Calculated properties

BaPd₃Hg₂ (space group P6/mmm, #191) was studied in r2SCAN meta-GGA, where its magnetic moment equals 0.00 Bohr magnetons per atom.